Simulation summary

adsorbate-free anatase TiO₂(101), ordered monolayer of the phosphonic acid C10H6F17O3P (R-PO(OH)2 → RPO3H* + H*, R = 1H,1H,2H,2H-perfluorodecyl, H* on a surface anion), 2.58 molecules per nm², 1 per cell | r²SCAN+rVV10 on rev-vdW-DF2 geometries (remark: this kind of calculation missed its lab check; such changes were mostly too negative) | change in work function on coating (the step in the vacuum level, with no band bending): 0.04 eV
reaction PH(NH₂)(g) + e⁻ → PH⁺(g) + NH₂⁻(g) + e⁻ | ωB97M-V//ωB97X-D3(BJ) (remark: not checked against measurements; a structure keeps a stray imaginary mode) | thermochemical threshold energy at 0 K: 12.68 eV
the gas-phase dissociative electron attachment e⁻ + MoF4 → MoF3⁻ + F | ωB97M-V//ωB97X-D3(BJ) (remark: not checked against measurements; a ground state's spin is unsure) | thermochemical threshold energy at 0 K: 3.30 eV
gaseous W(NH2)2, name: diamidotungsten | ωB97X-D3(BJ) (remark: a ground state's spin is unsure) | Hirshfeld charge on the W atom: 0.31 e | Hirshfeld charge on each amido ligand: -0.16 e | Hirshfeld spin population on the W atom: 3.79 | Hirshfeld spin population on each amido ligand: 0.11
SiGe (F-43m) with B on 0.926% of the Ge sites (2.2×10²⁰ cm⁻³), ordered alloy, periodic array of neutral dopants, at the undoped r2SCAN lattice, no spin-orbit coupling | LAK on r²SCAN geometries (remark: not checked against measurements) | band velocity relative to the undoped band's (corrected for the array's band folding, at the Fermi surface): 0.99 | spectral weight kept by the unfolded band (at the Fermi surface): 99 % | share of the band on B (at the Fermi surface): 0.6 % | share of the band on the replaced atom before doping (at the Fermi surface): 0.5 %
ZrSi₂ [Cmcm], silicon atoms randomly occupying zirconium lattice sites, 2.9 per 100 lattice sites, or 9% of the Zr sites, atoms at rest, averaged over directions | LDA + Kubo-Greenwood on PBEsol geometries (remark: not checked against measurements; many defects may have changed form on relaxing) | residual resistivity: 100 μΩ cm | residual resistivity per defect concentration: 34 μΩ cm per % of sites
YAl3N4 [Cm], interstitial Fe, an ordered alloy | r²SCAN (remark: this charge state isn't settled) | distance from the Fe atom to its nearest neighbour, N (charge +3): 1.93 Å | distance from the Fe atom to its nearest neighbour, N (charge +2): 1.98 Å | distance from the Fe atom to its nearest neighbour, N (charge -1): 1.91 Å | distance from the Fe atom to its nearest neighbour, N (charge -3): 1.92 Å
oxidation of the Si–Ge bond in the SiGe cluster model Si(GeH₃)₃-GeH₃ by HO₂⁻ in water, 3 further explicit waters, etchant at 1 mol/L, multistep oxidation | ωB97M-V/C-PCM//B3LYP-D4 (remark: this method missed its lab check; ωB97M-V's barriers for Ge and SiGe are far above those from measured etch rates) | Gibbs energy barrier at 25 °C (largest rise from the reactants or any minimum reached first): 65.3 kJ/mol | log10 of the Eyring rate per bond in s⁻¹ (25 °C, 1 mol/L of etchant): 1.3
splitting of surface-bound HCOOH into surface-bound HCOO and H on the ruthenium (0001) surface already carrying 1.3 ethylcyclopentadienyl ligands per square nanometer, 1.59 nm² cell | rev-vdW-DF2 | O-H distance in the transition state (breaking bond): 1.33 Å | magnitude of the transition state's imaginary frequency (rigid slab): 1038 cm-1 | net Bader charge on the adsorbate in the transition state: -0.41 e | zero-point correction to the forward barrier: -0.17 eV
gas-phase dipolar dissociation e⁻ + ZrF₄(C₂H₄) → ZrF₄⁻ + C₂H₄⁺ + e⁻ | PBE0-D3(BJ)//ωB97X-D3(BJ) (remark: not checked against measurements) | thermochemical threshold energy at 0 K: 9.96 eV
O interstitial in low-density amorphous InGaZnO₄ (5.24 g/cm³), at a site where it rests at charge 0 as a peroxide ion, with O bonded to In at 2.15 Å, In at 2.43 Å, and O bonded to In at 2.15 Å, In at 2.23 Å | r²SCAN (remark: a learned potential made the glass; not checked against measurements, and a related check on crystals missed; one site in one model; includes a lasting rearrangement of the glass) | transition level above valence band (0/-2): 0.50 eV
the reaction RuO4* → RuO3* + O* on Al-terminated RuAl(100) precovered with 16.7 O per nm², 1.07 nm² cell | optB88-vdW//rev-vdW-DF2 (remark: the same calculation in rev-vdW-DF2 missed its lab check on clean surfaces' barriers; the layer has a lower arrangement that the search missed; the surface itself rearranges; the layer rearranges into a lower form than its reference; a reactant or product has no intact minimum; it binds differently on the clean surface) | energy of the transition state less that on the clean surface, both relative to the gas: 3.63 eV
bare (111)-oriented copper surface, ordered monolayer of the amine C10H6F17N (R-NH2 → RNH2*, R = 1H,1H,2H,2H-perfluorodecyl), 3.64 molecules per nm², 2 per cell | rev-vdW-DF2 | number of gauche bonds in the tails: 0 per cell | mean number of bonds to the surface: 1 per molecule | mean bond length from the molecule's N to the surface's Cu: 2.18 Å
bixbyite In₂O₃, O-site N, charge 0, C1 symmetry, local vibrational mode: the only one, mainly a stretch of In-N | r²SCAN (remark: its lab check passed, but had no case like this; may lie within the host's longitudinal optical band) | harmonic wavenumber: 644 cm-1 | harmonic wavenumber (¹⁸O in place of ¹⁶O at a nearby O): 641 cm-1
bare GaN(0001)-2×2 surface with Ga adatoms, neutral C atom on N's site, 1.05 nm² cell | r²SCAN+rVV10 (remark: this method missed its lab check; the polar slab has an unscreened field) | segregation energy from the sixth atomic layer to the second atomic layer (negative if favourable): -0.62 eV | segregation energy from the sixth atomic layer to the fourth atomic layer (negative if favourable): -0.31 eV
bare W(110) versus amorphous SiO2 with 4.1 OH per nm², initial uptake of tetrakis(ethylmethylamido)hafnium after the inhibitor acetic acid (100 Pa; a layer with a one-molecule gap in each cell wherever it stays), precursor at 10 Pa | transition-state theory on r²SCAN+rVV10 (no better than guessing on published processes) (remark: this method missed its lab check on sticking probabilities; first steps on ideal surfaces, not a film's selectivity; one patch of a glass that a learned potential made; the slab has a lower form; this approach missed its lab check on selectivity; uptake on SiO2 is rough; uptake on W(110) is rough) | log10 of the uptake rate on W(110) over that on SiO2 (150 °C): -21.8 | log10 of the uptake rate on W(110) over that on SiO2 (250 °C): -17.5
wurtzite AlN containing 6.25 at.% boron relative to total cations, stress-free, one quasi-random Al45B3N48 cell | HSE06 | static permittivity perpendicular to c (at fixed strain): 8.00 | static permittivity along c (at fixed strain): 9.38
hydroxylated SiO₂(101) in the α-cristobalite phase with 4.9 single (Q³) silanol sites per nm², reaction O-H* + MoOCl4 → O-MoOCl3* + HCl, 1.63 nm² cell, gas at 10 Pa | transition-state theory on HSE06-D3(BJ)//r²SCAN+rVV10 (remark: r2SCAN+rVV10 missed its lab check on sticking probabilities; a lower path may exist) | log10 of the net rate per site in s⁻¹, ignoring competing reactions (150 °C): 2.4 | log10 of the net rate per site in s⁻¹, ignoring competing reactions (250 °C): 1.8 | log10 of the net rate per site in s⁻¹, ignoring competing reactions (350 °C): 1.4 | log10 of the net rate per site in s⁻¹, ignoring competing reactions (450 °C): 1.2
a single C adatom on monolayer MoS2 | rev-vdW-DF2 (remark: not checked against measurements; the adatom is metastable, as it's lower once it enters or rearranges the surface) | adsorption energy from the free atom (negative if bound): -2.362 eV
amorphous 2:1:3 indium-gallium-zinc oxide, O atom (bonded to 2 In and 1 Ga; 3.77 Å from the defect) at interstitial H (charge +1; as a hydroxyl; nearest metals Zn at 2.4 Å, Zn at 2.4 Å, In at 2.7 Å, In at 2.8 Å and In at 2.8 Å) | r²SCAN (remark: not checked against measurements; a learned potential made the glass; without the cell's charged background, about 0.2 eV higher per unit of positive charge; with the core hole its sign may differ) | initial-state O 1s binding-energy shift (relative to its element's mean in the defect-free film): 0.53 eV | initial-state O 1s binding-energy shift (relative to the same atom without the defect): 0.46 eV
P substituting for Al at the coincidence interface of Al₃Sc(111) with Ta-terminated WC-type TaN(0001), one solute atom per 0.87 nm², matched at 1:4 surface cells, rotated by 0°, TaN strained by -1.6% and -1.6% | RPBE (remark: not checked against measurements; an idealized interface, with no sites tried inside the TaN) | segregation energy from a substitutional site in bulk Al3Sc (negative if bound) (most stable site): -0.35 eV
an O vacancy near the interface of orthorhombic Hf0.5Zr0.5O2(100) on amorphous SiO2, 4.4 Å into the amorphous SiO2 from interface 1, at a site bonded to 2 Si | HSE06 (remark: one site in one model) | net spin moment (charge state +1): 1 μB | shortest distance across the vacancy, Si-Si (charge state +1): 5.67 Å | largest Hirshfeld spin of one atom, on Si (charge state +1): 0.58 μB
outward migration of hydrogen at the Al/Rh-terminated (110) surface of RhAl, the most weakly bound atom of an adsorbed layer of 10.6 H atoms/nm² (8 per cell), with the others left on the surface, from its most stable site up to 2.15 Å deep to that on the surface | RPBE on rescaled rev-vdW-DF2 geometries (remark: not checked against measurements) | overall barrier (without zero-point energy): 0.04 eV
5-layer stack of BN in Ab Ca Ac Ba Ab stacking, sites lettered from the bottom, anions in capitals | optB86b-vdW (remark: not checked against measurements) | theoretical band gap: 4.12 eV